DFT results

formula	space group	case	theory	remark	E_surf [J/m2]
(11-20) trigonal PtNi₂Si₆ surface	P-3m1	thickness t = 5.9 Å	DFT (PBE)	-	1.1
(010) orthorhombic lead chromate surface	Cmmm	thickness t = 6.7 Å	MACE-MPA-0 (machine-learned potential)	-	0.5
(110) cubic Co₂FeSi surface	Fm-3m	thickness t = 7.9 Å	DFT (PBE)	-	1.9
Ge2N2O	Cmc21	(010) surface, 8.7 Å film	PBE+D3	doubtful: it includes the strain energy of another functional's geometry	1.6
(100) PbFCl-type zirconium oxysulfide surface	-	thickness t = 3.6 Å	PET-OMat-S (machine-learned potential)	-	0.3
(100) orthorhombic In₃NPAs surface	Imm2	thickness t = 8.0 Å	DFT (PBE)	doubtful: it includes the strain energy of another functional's geometry	0.5
(010) monoclinic HfZrMo₂C₄ surface	C2/m	thickness t = 4.7 Å	DFT (PBE)	doubtful: it includes the strain energy of another functional's geometry	2.9
(010) monoclinic GeSi₂C₂Sn surface	Cm	thickness t = 5.2 Å	PET-OMAD-S (machine-learned potential)	-	1.5
Li3InGa	R3m	(11-20) surface, 4.5 Å film	DFT (PBEsol)	-	0.7
RbF	Fm-3m	(001) surface, 10.9 Å film	DFT (PBEsol)	doubtful: it includes the strain energy of another functional's geometry	0.2
(100) orthorhombic Cr₃B₄ surface	Immm	thickness t = 5.8 Å	MACE-MPA-0 (machine-learned potential)	-	3.4
(001) monoclinic MnFe₂Ni₃ surface	P2/m	thickness t = 6.1 Å	MEAM (force field)	-	1.9
alpha-LiAlO2	R-3m	(11-20) surface, 8.4 Å film	PBE+D3(BJ)	doubtful: it includes the strain energy of another functional's geometry	2.8
(11-20) rhombohedral VTiCN surface	R3m	thickness t = 4.4 Å	DFT-LDA	-	3.5
(110) tetragonal NiRu surface	P4/mmm	thickness t = 10.9 Å	LDA (VWN)	doubtful: it includes the strain energy of another functional's geometry	3.2
(110) tetragonal HfSnS₄ surface	I4₁/a	thickness t = 6.6 Å	WC	doubtful: it includes the strain energy of another functional's geometry	0.6
(100) tetragonal tin antimonide surface	I-4m2	thickness t = 8.9 Å	DFT (PBEsol)	-	0.4
CdZnSSe	R3m	(11-20) surface, 10.0 Å film	DFT (PBEsol)	-	0.3
(10-10) trigonal Ta₂Nb₂BC surface	P-3m1	thickness t = 8.1 Å	DFT-LDA	-	3.5
(010) orthorhombic In₃P₂As surface	Imm2	thickness t = 18.9 Å	r2SCAN meta-GGA	-	0.7
(010) orthorhombic In₂GaN₂As surface	Imm2	thickness t = 7.5 Å	DFT (PBEsol)	-	0.9
(010) monoclinic hafnia surface	P2₁/c	thickness t = 5.2 Å	MACE-MPA-0 (machine-learned potential)	-	2.4
(001) face-centered cubic ruthenium surface	-	thickness t = 13.1 Å	PET-OMAD-S (machine-learned potential)	-	3.3
(100) orthorhombic ZrTiSi₂ surface	Pmn2₁	thickness t = 3.7 Å	DFT (PBEsol)	-	2.1